DFT results

When the tungsten molybdenum carbide WMoC2 (space group P6_3/mmc) is calculated with GGA-PBE, the crystallographic density Dx is 11.97 g/cm³, the decomposition energy ΔEd (compound minus competing phases) is 103 meV/atom, the atomization energy per atom is 7.64 eV atom⁻¹ and the density of states at the Fermi energy is 0.31 per eV per atom.
When LuThPd2 intermetallic (space group Amm2) is calculated with PBEsol, quasi-harmonic to first order, the αL (directional mean, 300 K, PBEsol) is 9.5 ppm/°C, the mean linear CTE (300–1000 K, PBEsol) is 9.6 ppm/°C and the mode-averaged Grüneisen parameter at 300 K calculated with the PBEsol functional is 1.58.
When Cs2AuICl6 (space group P2_1/c) is calculated with r2SCAN+rVV10, the shear modulus μ is 4 GPa and the Young's modulus is 11 GPa.
We ran r2SCAN+U on the barium cobalt oxide BaCo2O4 (space group Ama2) and found that its E_f is -1.72 eV atom⁻¹.
We ran r2SCAN+rVV10 on Gd2Re2I (space group P63/mmc) and found that its atomic volume is 26.2 Å3/atom.
We ran r²SCAN on Ba13Ir2Zn4 intermetallic (space group Immm) and found that its E_f is -0.11 eV atom⁻¹.
We ran r²SCAN on LuMn2 intermetallic (space group Cmcm) and found that its maximum local magnetic moment is 3.59 μ_B and its net magnetization is 1.28 T.
When the gallium aluminum nitride Ga2AlN3 (space group Cmc2_1) is calculated with r²SCAN, the ε_elec from r2SCAN is 4.96.
We ran r2SCANh on the barium strontium cobalt oxide BaSrCo2O5 (space group Pmmm) and found that its E_f is -2.10 eV atom⁻¹.
When La2Fe2O3Te2 (space group I4/mmm) is calculated with r²SCAN, the crystallographic density Dx is 6.58 g/cm³ and the atomization energy per atom is 5.46 eV atom⁻¹.
When the copper iron sulfide Cu2Fe3S10 (space group P2/m) is calculated with GGA-PBE, the E_f is -0.31 eV atom⁻¹.
We ran r²SCAN on the rubidium protactinium tantalum selenide Rb2PaTaSe6 (space group P-6m2) and found that its net magnetic moment μ is 0.00 Bohr magnetons per atom.
When Sr2C6(CO3)I2 (space group Amm2) is calculated with r2SCAN+rVV10, the calculated energy band gap is 0.08 eV.
We ran r2SCAN+U on post-perovskite Mn2O3 (space group Cmcm) and found that its net magnetic moment μ is 0.00 Bohr magnetons per atom.
We ran r2SCAN+rVV10 on the rubidium nickel selenide RbNi2Se2 (space group I4/mmm) and found that its net magnetic moment μ is 0.48 Bohr magnetons per atom.
We ran r2SCAN+rVV10 on LaScOSe2 (space group Pnma) and found that its E_f is -2.78 eV atom⁻¹.